DFT results

According to PET-OMAD-S (machine-learned potential), tetragonal BeZnGe2As4 (No. 121) has a bulk modulus of 67 GPa.
At the PBEsol level, WTi2SiC4 (P3m1) shows a bulk modulus of 200 GPa.
According to PET-OMat-S+D3(BJ) (machine-learned potential), rhombohedral LiSbSe2 (No. 166) has a bulk modulus of 46 GPa.
At the PET-OMat-S (machine-learned potential) level, trigonal Na6OTe2 (No. 164) shows a bulk modulus of 25 GPa.
At the PBEsol level, Pd2SSe (P-4m2) shows a bulk modulus of 103 GPa.
According to PBEsol, orthorhombic HgMg2ZnSeTe3 (No. 38) has a bulk modulus of 41 GPa.
According to SevenNet-l3i5 (machine-learned potential), Cu3PSe4 (P-43m) has a bulk modulus of 65 GPa.
At the PET-OMat-S (machine-learned potential) level, orthorhombic InGaNAs (No. 31) shows a bulk modulus of 83 GPa.